PBEsol predicts that a (111) film of NiSi2 (about 9 Å thick, with W for the outermost Si) has a workfunction of 4.72 eV. PBE gives the (11-20) CuPt-type PtAg surface (thickness t = 9.7 Å) a workfunction of 4.40 eV. LDA gives the (100) surface of CaPd2Si2 (I4/mmm) (6.2 Å film) a workfunction of 3.97 eV. LDA gives the (101) surface of L10 NiCu (P4/mmm) (8.0 Å film) a workfunction of 5.39 eV. PBEsol gives a Br-for-Se substitution (BrSe) in a sheet of HfSe2 (12.5% Br-doped) (remark: doubtful) a workfunction of 4.97 eV. PBE+D4 predicts that a substitutional N impurity (NC) in a sheet of C (1-in-32 replacement) has a workfunction of 3.42 eV. LDA predicts that the (001) surface of ZrGaH3 (Cmcm) (10.9 Å film) has a workfunction of 4.62 eV. PBEsol gives a (0001) film of Fe3Co2 (thickness ≈ 8 Å, indexed as {111} in the underlying cubic cell) a workfunction of 4.40 eV. HSE06 predicts that the (0 0 1) surface of natroxalate (NaCO2) (thickness t = 20.8 Å) (remark: doubtful) has a workfunction of 4.52 eV. PBE predicts that the (1 1 0) TiTaNbC3 surface (I4mm) (thickness t = 6.7 Å) has a workfunction of 3.56 eV. r²SCAN predicts that the (0 1 0) MnP-type PdSi surface (Pnma) (thickness t = 6.9 Å) has a workfunction of 4.69 eV. PBEsol predicts that the (11-20) InGaSbBi surface (R3m) (thickness t = 6.8 Å) has a workfunction of 4.43 eV.